Q: What does DD-r2SCAN give for a substitutional gold impurity at the hafnium site (AuHf) in monoclinic HfO2 (total magnetic moment 1 μB for q = -2 and 0 μB for q = -3) (remark: it has rearranged away from the named sites; such values missed their lab check)?
A: The vertical luminescence energy for conduction-band electron capture, initial defect charge -2 is 0.83 eV and the vertical absorption energy for exciting an electron from the defect at charge -3 to the conduction band is 4.74 eV.

Q: What does transition-state theory on optB88-vdW//r2SCAN+rVV10 give for MoO2Br2 adsorbed on clean Mo(110) (lateral cell area 1.12 nm², under 10 Pa of gas) (remark: not checked against measurements; the adsorbed molecule has a nearly broken bond)?
A: The log10(equilibrium coverage) of the molecularly adsorbed species at 250 °C, as a fraction of sites and with reactions neglected is 0.0.

Task: estimate the transition-state theory on optB88-vdW//r2SCAN+rVV10 result for MoCl5 adsorbed on a full inhibitor layer of phenylphosphonic acid (bound by PhPO3H2 + OH* → PC6H6O3* + H2O; 3.4 per nm²) on amorphous SiO2 with 4.1 OH/nm² (lateral cell area 1.45 nm², under 10 Pa of gas) (remark: not checked against measurements; one patch of a glass that a learned potential made; the slab has a lower form; with estimated vibrations).
Answer: log10(equilibrium coverage) of the molecularly adsorbed species at 400 °C, as a fraction of sites and with reactions neglected -7.5

Q: What does ωB97M-V without VV10//ωB97X-D3(BJ) give for gaseous ReBr (name: rhenium monobromide) (remark: not checked against measurements; a ground state's spin is unsure)?
A: The static electronic polarizability (αxx + αyy + αzz)/3 is 10.8 Å^3.

Task: estimate the HSE06 hybrid DFT result for a Ge DB backed by three Ge atoms near the Ge(001)/GeO2 interface (1.5 Å into the Ge from interface 2, total charge 0, reaction: Ge• + HF → Ge-F + H) (remark: one path at one site in one model; the released atom ends up bonded, not free; more than one step, with one saddle converged; the reactants have a lower arrangement; not checked against measurements).
Answer: activation barrier in the forward direction 1.27 eV

Q: What does HSE06 hybrid DFT give for interstitial F in β-Ga2O3 [C2/m] (in the lowest form on its migration path) (remark: not checked against measurements)?
A: The relaxation volume (charge state -1, electron reservoir at the VBM) is 10.0 Å^3 and the ΔV_rel (q = -1, EF = EC) is 2.5 Å^3.

Task: estimate the HSE06 (partly with r2SCAN force constants) + T-matrix and Boltzmann transport result for O on P's site in zinc-blende BP [F-43m] (charge -1, O relaxed off the site, no free-carrier scattering) (remark: the same calculation in r2SCAN missed its lab check on dopants that give free carriers; from a small supercell, whose images affect the defect strongly).
Answer: phonon thermal conductivity at room temperature and a defect density of 1 × 10¹⁷ cm⁻³ 532 W/mK, lattice thermal conductivity (LTC) with 1 × 10^18 defects/cm^3 at room temperature 500 W/mK, lattice thermal conductivity at room temperature for a defect concentration of 1 × 10¹⁹ cm⁻³ 358 W/mK, kph (300 K, defect conc. 1e20 cm⁻³) 158 W/mK and phononic thermal conductivity at room temperature with 1 × 10²¹ defects per cubic centimetre 52.9 W/mK

Task: estimate the rev-vdW-DF2 with HSE06 band edges result for interstitial sodium (Na(i)) in LiNbO3-type LiTaO3 (atoms exchanged with reservoirs of the pure elements) (remark: a lower state may be missing; the guest may have taken a host atom's site; not checked against measurements).
Answer: formation energy with the Fermi level at midgap -1.18 eV and lowest-formation-energy charge state at midgap 1 e

Task: estimate the HSE06 hybrid DFT result for F on O's site in amorphous In-Ga oxide (In:Ga = 2:1) (at an O site originally bonded to Ga at 1.85 Å, In at 2.07 Å, In at 2.11 Å) (remark: a learned potential made the glass; not checked against measurements; one site in one model; may include the glass's own relaxation).
Answer: (−1/+1) charge transition level below the CBM -1.16 eV

Q: What does r2SCAN+rVV10 give for magnesium and hafnium co-doped GaN, hexagonal BN-like polymorph with planarity enforced, 4.17% and 4.17% of cation sites respectively (fully relaxed Ga44Mg2Hf2N48 supercell, one special quasi-random structure) (remark: not checked against measurements)?
A: The a is 3.330 angstrom and the unit-cell parameter c is 4.678 angstrom.

Task: estimate the PBE0-D3(BJ)//ωB97X-D3(BJ) result for the gas-phase oxidative addition Mo(CH2CHCH2)Cp(CO) + Si2H6 → Mo(CH2CHCH2)(SiH3)2Cp(CO) (remark: the same calculation in ωB97M-V missed its lab check on transition metals' reaction enthalpies).
Answer: ΔH_rxn at 298 K -165.7 kJ/mol

Q: What does r2SCAN meta-GGA give for Ru-doped Σ9 (221)[1-10] symmetric tilt grain boundary of fcc Cu (on a Cu site at a distance of 3.4 Å from the grain boundary plane, 1 solute atom per 0.77 nm² of boundary) (remark: this method missed its lab check)?
A: The energy change on moving the solute from a substitutional site in bulk Cu to the segregation site is 0.02 eV.

Task: estimate the RPBE result for Cl substituting for Al at the Σ5 (210)[001] symmetric tilt grain boundary in CsCl-type NiAl (one solute atom per 0.73 nm²) (remark: not checked against measurements; a lower, rearranged form isn't counted).
Answer: Rice-Wang change in work of separation per solute atom, solute left in its as-cleaved position (negative if embrittling) -3.13 eV

Q: What does HSE06 hybrid DFT give for the complex formed by interstitial oxygen and interstitial carbon (O(i)–C(i)) in Si-I (total magnetic moment 1 μB for q = +1 and 0 μB for q = 0)?
A: The (0/+1) charge transition level above the VBM is 0.38 eV and the (0/+1) charge transition level below the CBM is 0.76 eV.

Q: What does DFT (PBEsol) give for a lone Cu ad-atom on Ir(100) (remark: the same calculation in r2SCAN+rVV10 missed its lab check on barriers)?
A: The minimum activation energy for surface diffusion by hopping is 0.741 eV.

Task: estimate the DD-PBE0 result for hydrogen interstitial (H_i) in amorphous In-Zn oxide with In:Zn = 1:3 (remark: a learned potential made the glass; not checked against measurements; some of its traps are shallow in r2SCAN, and may ionise in a larger cell).
Answer: inter-site SD of the energy change on going from the hydride to a hydroxyl beside two trapped electrons at net charge -1 0.45 eV